When a Ga atom (bonded to 4 O; 3.32 Å from the defect) at an O vacancy holding two H (charge 0; as two H on metals; the missing O was bonded to 2 Ga and 1 Zn; nearest metals Ga at 2.0 Å, Zn at 2.0 Å, Ga at 2.3 Å, Ga at 3.2 Å and Ga at 3.2 Å) in amorphous Ga-Zn oxide (Ga:Zn = 2:1) is calculated with LAK on r²SCAN geometries (remark: such values missed their lab check; a learned potential made the glass), the ⁷¹Ga NMR quadrupolar coupling parameter C_Q is -16.1 MHz.
We ran LAK on r²SCAN geometries on a Ga atom (bonded to 4 O; 3.90 Å from the defect) at an O vacancy holding one H (charge +1; as H on metal; the missing O was bonded to 3 Ga; nearest metals Ga at 2.0 Å, Ga at 2.0 Å, Ga at 2.2 Å, Ga at 3.1 Å and Ga at 3.3 Å) in amorphous Ga2O3 (a-Ga2O3) (remark: such values missed their lab check; a learned potential made the glass) and found that its ⁷¹Ga NMR quadrupolar coupling parameter C_Q is -19.8 MHz.
We ran LAK on r²SCAN geometries on a Ga atom (bonded to 6 O; to 5 O without the defect; 3.97 Å from the defect) at interstitial H (charge -1; as a hydroxyl; nearest metals Ga at 2.4 Å, Ga at 2.5 Å, Ga at 2.5 Å, Ga at 2.6 Å and Zn at 2.6 Å) in amorphous Ga-Zn oxide (Ga:Zn = 5:1) (remark: such values missed their lab check; a learned potential made the glass; metals trap two of the electrons; includes a lasting rearrangement of the glass) and found that its ⁷¹Ga NMR quadrupolar coupling parameter C_Q is -16.9 MHz.
When a Ga atom (bonded to 4 O; 2.22 Å from the defect) at interstitial H (charge -1; as a hydroxyl; nearest metals Ga at 2.2 Å, Ga at 2.4 Å, In at 2.7 Å, In at 3.0 Å and Ga at 3.2 Å) in amorphous In-Ga oxide (In:Ga = 1:5) is calculated with DFT-r2SCAN (remark: such values missed their lab check; a learned potential made the glass; metals trap two of the electrons, and in HSE06 such forms are almost never as stable as charge +1; includes a lasting rearrangement of the glass), the ⁷¹Ga NMR quadrupolar coupling parameter C_Q is -12.5 MHz and the quadrupolar asymmetry parameter η_Q is 0.78.